Calculated properties

- stannic sulfide (SnS2) (P63/mmc): r2SCAN+rVV10 (remark: elastically unstable) crystallographic density Dx 3.92 g/cc [experiment: SnS2 (hexagonal, P-3m1): density = 4.51 g/cm³]
- CaRh2GaSn (P4/nmm): r2SCAN crystallographic density Dx 7.31 g/cc
- AgAu2GeSe4 (I222): r2SCAN+rVV10 crystallographic density Dx 7.81 g/cc
- lead sulphate (PbSO4) (Pnma): r2SCAN crystallographic density Dx 5.75 g/cc [experiment: density = 6.2 g/cm³ (anglesite, given as specific gravity)]
- Ag2BeSiO4 (Pca21): r2SCAN crystallographic density Dx 5.92 g/cc
- zinc titanium nitride (ZnTiN2) (P3m1): r2SCAN crystallographic density Dx 5.54 g/cc
- C14H10CdN6Zn (Cccm): r2SCAN+rVV10 crystallographic density Dx 1.67 g/cc
- K4GdNp3O12 (C2/m): r2SCAN+U crystallographic density Dx 6.42 g/cc
- AgMgF3 (Pnma): r2SCAN crystallographic density Dx 5.28 g/cc
- TaFePd6 (P4/mmm): r2SCAN crystallographic density Dx 12.3 g/cc
- Ca2Au3Al4Si (P-4m2): r2SCAN crystallographic density Dx 6.79 g/cc
- C12H12Br2CdN2 (C2/c): r2SCAN+rVV10 crystallographic density Dx 2.32 g/cc
- CaCuPdF6 (P42nm): r2SCAN crystallographic density Dx 4.41 g/cc
- silver orthoarsenate (Ag3AsO4) (P-43n): r2SCAN crystallographic density Dx 6.64 g/cc [experiment: density = 6.657 g/cm³]
- CsLiSO4 (Pnma): r2SCAN crystallographic density Dx 3.47 g/cc
- Y12Co6Au (Im-3): r2SCAN crystallographic density Dx 5.96 g/cc
- Ag5SbS4 (Cmc21): r2SCAN crystallographic density Dx 6.17 g/cc [experiment: density = 6.25 g/cm³ (stephanite, orthorhombic)]
- In3CrF6 (P4/mnc): r2SCAN+U crystallographic density Dx 4.87 g/cc
- Fr2K(CO3)2 (C2/m): r2SCAN crystallographic density Dx 4.85 g/cc
- Ga4Bi (Imma): r2SCAN (remark: elastically unstable) crystallographic density Dx 7.66 g/cc
- MgBi3 (Imm2): r2SCAN+rVV10 crystallographic density Dx 9.00 g/cc
- Cs3NiCl7 (P4/mbm): r2SCAN+U+rVV10 (remark: elastically unstable) crystallographic density Dx 3.56 g/cc
- Rb2Pd4U6S17 (P4/mnc): r2SCAN crystallographic density Dx 6.14 g/cc
- iron(III) phosphate (FePO4) (P6422): r2SCAN+U crystallographic density Dx 2.60 g/cc [experiment: FePO4 (α, P3121): density = 3.05 g/cm³]